Relaxed structures from a DFT study of the reaction H(g) + F* → HF(g) (abstraction by a radical) at a surface Si atom on otherwise H-covered 3C-SiC(001)-2×1

They can include metastable forms and reference structures, such as a clean host or a free molecule. Learned potentials proposed many of the starting structures, and made any amorphous part.

A slab (C48FH31Si64), relaxed in r2SCAN+rVV10 with the first 48 atoms held:
144
Lattice="12.311 0 0 0 12.311 0 0 0 22.5" pbc="T T F"
H 1.539 1.739 6
H 4.617 1.739 6
H 7.694 1.739 6
H 10.772 1.739 6
H 1.539 4.416 6
H 4.617 4.416 6
H 7.694 4.416 6
H 10.772 4.416 6
H 1.539 7.895 6
H 4.617 7.895 6
H 7.694 7.895 6
H 10.772 7.895 6
H 1.539 10.572 6
H 4.617 10.572 6
H 7.694 10.572 6
H 10.772 10.572 6
Si 1.539 1.21 7.393
Si 4.617 1.21 7.393
Si 7.694 1.21 7.393
Si 10.772 1.21 7.393
Si 1.539 4.946 7.393
Si 4.617 4.946 7.393
Si 7.694 4.946 7.393
Si 10.772 4.946 7.393
Si 1.539 7.365 7.393
Si 4.617 7.365 7.393
Si 7.694 7.365 7.393
Si 10.772 7.365 7.393
Si 1.539 11.101 7.393
Si 4.617 11.101 7.393
Si 7.694 11.101 7.393
Si 10.772 11.101 7.393
C 0 1.539 8.399
C 3.078 1.539 8.399
C 6.156 1.539 8.399
C 9.233 1.539 8.399
C 0 4.617 8.399
C 3.078 4.617 8.399
C 6.156 4.617 8.399
C 9.233 4.617 8.399
C 0 7.694 8.399
C 3.078 7.694 8.399
C 6.156 7.694 8.399
C 9.233 7.694 8.399
C 0 10.772 8.399
C 3.078 10.772 8.399
C 6.156 10.772 8.399
C 9.233 10.772 8.399
Si 3.09 0 9.527
Si 6.143 0 9.527
Si 9.246 0 9.527
Si 12.299 0 9.527
Si 3.089 3.078 9.457
Si 6.143 3.078 9.457
Si 9.245 3.078 9.457
Si 12.3 3.077 9.456
Si 3.09 6.155 9.526
Si 6.143 6.155 9.526
Si 9.246 6.156 9.526
Si 12.299 6.155 9.526
Si 3.089 9.233 9.457
Si 6.143 9.233 9.457
Si 9.245 9.233 9.457
Si 12.3 9.234 9.456
C 1.539 3.078 10.533
C 7.693 3.079 10.536
C 1.539 9.233 10.533
C 7.693 9.232 10.536
C 1.539 0 10.575
C 4.617 0 10.628
C 7.695 0 10.575
C 10.772 0 10.628
C 4.616 3.079 10.587
C 10.772 3.077 10.585
C 1.539 6.155 10.575
C 4.617 6.156 10.628
C 7.695 6.156 10.576
C 10.773 6.155 10.627
C 4.617 9.232 10.587
C 10.772 9.234 10.585
Si 1.539 1.552 11.623
Si 7.694 1.551 11.624
Si 1.539 4.604 11.623
Si 7.697 4.604 11.624
Si 1.54 7.707 11.623
Si 7.697 7.707 11.624
Si 1.539 10.759 11.623
Si 7.694 10.76 11.624
Si 4.616 1.552 11.718
Si 10.773 1.551 11.717
Si 4.614 4.605 11.718
Si 10.775 4.603 11.715
Si 4.614 7.706 11.718
Si 10.775 7.709 11.715
Si 4.616 10.759 11.718
Si 10.773 10.76 11.717
C 0.02 1.545 12.759
C 3.058 1.546 12.759
C 6.176 1.547 12.759
C 9.213 1.545 12.759
C 0.02 4.609 12.757
C 3.057 4.61 12.759
C 6.171 4.617 12.768
C 9.218 4.608 12.757
C 0.02 7.702 12.757
C 3.057 7.701 12.759
C 6.171 7.694 12.768
C 9.218 7.703 12.757
C 0.02 10.766 12.759
C 3.058 10.765 12.759
C 6.176 10.764 12.759
C 9.213 10.766 12.759
Si 0.348 0 13.789
Si 2.73 0 13.789
Si 6.503 0 13.789
Si 8.885 0 13.789
Si 0.349 3.078 13.805
Si 2.73 3.078 13.806
Si 6.505 3.076 13.81
Si 8.887 3.078 13.804
Si 0.348 6.156 13.785
Si 2.725 6.156 13.791
Si 6.534 6.156 13.762
Si 8.899 6.156 13.788
Si 0.349 9.233 13.804
Si 2.73 9.233 13.806
Si 6.505 9.235 13.81
Si 8.887 9.233 13.805
H 3.439 0 15.094
H 5.793 0 15.093
H 9.595 0 15.094
H 11.949 0 15.093
H 3.447 3.078 15.106
H 5.788 3.059 15.108
H 9.604 3.078 15.105
H 11.943 3.078 15.105
H 3.418 6.156 15.1
H 9.603 6.155 15.095
H 11.951 6.156 15.091
H 3.447 9.233 15.106
H 9.603 9.233 15.105
H 11.942 9.232 15.104
H 5.788 9.252 15.108
F 5.812 6.156 15.194

A slab (C48FH31Si64), relaxed in r2SCAN+rVV10 with the first 48 atoms held:
144
Lattice="12.311 0 0 0 12.311 0 0 0 25" pbc="T T F"
H 1.539 1.739 6
H 4.617 1.739 6
H 7.694 1.739 6
H 10.772 1.739 6
H 1.539 4.416 6
H 4.617 4.416 6
H 7.694 4.416 6
H 10.772 4.416 6
H 1.539 7.895 6
H 4.617 7.895 6
H 7.694 7.895 6
H 10.772 7.895 6
H 1.539 10.572 6
H 4.617 10.572 6
H 7.694 10.572 6
H 10.772 10.572 6
Si 1.539 1.21 7.393
Si 4.617 1.21 7.393
Si 7.694 1.21 7.393
Si 10.772 1.21 7.393
Si 1.539 4.946 7.393
Si 4.617 4.946 7.393
Si 7.694 4.946 7.393
Si 10.772 4.946 7.393
Si 1.539 7.365 7.393
Si 4.617 7.365 7.393
Si 7.694 7.365 7.393
Si 10.772 7.365 7.393
Si 1.539 11.101 7.393
Si 4.617 11.101 7.393
Si 7.694 11.101 7.393
Si 10.772 11.101 7.393
C 0 1.539 8.399
C 3.078 1.539 8.399
C 6.156 1.539 8.399
C 9.233 1.539 8.399
C 0 4.617 8.399
C 3.078 4.617 8.399
C 6.156 4.617 8.399
C 9.233 4.617 8.399
C 0 7.694 8.399
C 3.078 7.694 8.399
C 6.156 7.694 8.399
C 9.233 7.694 8.399
C 0 10.772 8.399
C 3.078 10.772 8.399
C 6.156 10.772 8.399
C 9.233 10.772 8.399
Si 3.09 0 9.527
Si 6.143 0 9.527
Si 9.246 0 9.527
Si 12.299 0 9.527
Si 3.089 3.078 9.457
Si 6.143 3.078 9.457
Si 9.245 3.078 9.457
Si 12.3 3.077 9.456
Si 3.09 6.155 9.526
Si 6.143 6.155 9.526
Si 9.246 6.156 9.526
Si 12.299 6.155 9.526
Si 3.089 9.233 9.457
Si 6.143 9.233 9.457
Si 9.245 9.233 9.457
Si 12.3 9.234 9.456
C 1.539 3.078 10.533
C 7.693 3.079 10.536
C 1.539 9.233 10.533
C 7.693 9.232 10.536
C 1.539 0 10.575
C 4.617 0 10.628
C 7.695 0 10.575
C 10.772 0 10.628
C 4.616 3.079 10.587
C 10.772 3.077 10.585
C 1.539 6.155 10.575
C 4.617 6.156 10.628
C 7.695 6.156 10.576
C 10.773 6.155 10.627
C 4.617 9.232 10.587
C 10.772 9.234 10.585
Si 1.539 1.552 11.623
Si 7.694 1.551 11.624
Si 1.539 4.604 11.623
Si 7.697 4.604 11.624
Si 1.54 7.707 11.623
Si 7.697 7.707 11.624
Si 1.539 10.759 11.623
Si 7.694 10.76 11.624
Si 4.616 1.552 11.718
Si 10.773 1.551 11.717
Si 4.614 4.605 11.718
Si 10.775 4.603 11.715
Si 4.614 7.706 11.718
Si 10.775 7.709 11.715
Si 4.616 10.759 11.718
Si 10.773 10.76 11.717
C 0.02 1.545 12.759
C 3.058 1.546 12.759
C 6.176 1.547 12.759
C 9.213 1.545 12.759
C 0.02 4.609 12.757
C 3.057 4.61 12.759
C 6.171 4.617 12.768
C 9.218 4.608 12.757
C 0.02 7.702 12.757
C 3.057 7.701 12.759
C 6.171 7.694 12.768
C 9.218 7.703 12.757
C 0.02 10.766 12.759
C 3.058 10.765 12.759
C 6.176 10.764 12.759
C 9.213 10.766 12.759
Si 0.348 0 13.789
Si 2.73 0 13.789
Si 6.503 0 13.789
Si 8.885 0 13.789
Si 0.349 3.078 13.805
Si 2.73 3.078 13.806
Si 6.505 3.076 13.81
Si 8.887 3.078 13.804
Si 0.348 6.156 13.785
Si 2.725 6.156 13.791
Si 6.534 6.156 13.762
Si 8.899 6.156 13.788
Si 0.349 9.233 13.804
Si 2.73 9.233 13.806
Si 6.505 9.235 13.81
Si 8.887 9.233 13.805
H 3.439 0 15.094
H 5.793 0 15.093
H 9.595 0 15.094
H 11.949 0 15.093
H 3.447 3.078 15.106
H 5.788 3.059 15.108
H 9.604 3.078 15.105
H 11.943 3.078 15.105
H 3.418 6.156 15.1
H 9.603 6.155 15.095
H 11.951 6.156 15.091
H 3.447 9.233 15.106
H 9.604 9.233 15.105
H 11.942 9.232 15.104
H 5.789 9.252 15.108
F 5.812 6.156 15.194
